| compound | symmetry | case | method | remark | result |
|---|---|---|---|---|---|
| HfNF | F-43m, No. 216 | uniaxial [111] strain of -2.4% | GW (G0W0@LDA) | doubtful: the step to a band edge, which was taken from another method's bands, may not hold here | calculated band gap 5.48 eV |
| In<sub>5</sub>B<sub>3</sub>N<sub>8</sub> | Cmm2, No. 35 | - | PET-MAD-S 1.6 (machine-learned potential) | - | mean atomic volume 11.3 A^3/atom |